Calculated properties

1. rhombohedral Mg₄Ag₃ [R3̄], neutral silver-on-magnesium antisite defect (next to 6 Ag and 2 Mg), 28-atom cell, Ag-rich: DFT (r2SCAN) E_form -0.2 eV
2. orthorhombic Zr₂IrPtSi₂ [Pmn2₁], (100) slab, 3.9 Å film: optB88-vdW workfunction 4.5 eV
3. Li2CoGeS4 [Pc]: PBE0-1/3 computed maximum gap around the Fermi energy 4.625 eV, computed E_LUMO − E_HOMO 4.625 eV, largest atomic spin magnetic moment 2.657 μB
4. triclinic Rb₃RhF₆ [P1̄], neutral rubidium interstitial, 30-atom cell, from the pure elements: r2SCAN+D3(BJ) E_form -0.7 eV
5. tetragonal YNbO₄: hybrid DFT (HSE06) a-axis lattice constant 5.187 Å, c 10.98 Å; vs experiment: a = 5.16, c = 10.91 Å (scheelite)
6. monoclinic CdIn₄Sb₄Se [Cm], neutral antimony-on-indium antisite defect (site 4 of 4), 30-atom cell, from the pure elements: MACE-MPA-0+D3(BJ) (machine-learned potential) E_form 1.1 eV
7. monoclinic Rb₂FeI₄ [P2₁], tellurium atom occupying an iodine lattice site (site 1 of 4), 1 in 16: r2SCAN+rVV10 total spin magnetic moment of the cell 17 μB, largest atomic spin magnetic moment 3.671 μB
8. trigonal Pu₂O₂S [P3̄m1]: DFT (PBEsol) net magnetic moment μ 2.0 μB per atom
9. monoclinic In₅GaN₆ [Cm], oxygen atom occupying a nitrogen lattice site (site 6 of 6), 8.33% O: TM (remark: doubtful: the cell isn't fully relaxed) computed E_LUMO − E_HOMO 0.000 eV
10. monoclinic Fe₆Ga₂Al [C2/m], (100) slab, 3.9 Å film: DFT (PBEsol) (remark: doubtful: the cells may differ in a second way, such as a distortion that only some of them made, so their differences needn't come from the stated change) net magnetic moment μ 1.5 μB per atom
11. ScAsSe [Pnma]: DFT (PBEsol) lowest zone-centre optic mode frequency (negative when imaginary) 87.41 cm^-1
12. PaCl4 [I41/amd], (110) surface, 11.7 Å film: HISS VBM depth below vacuum 8.1 eV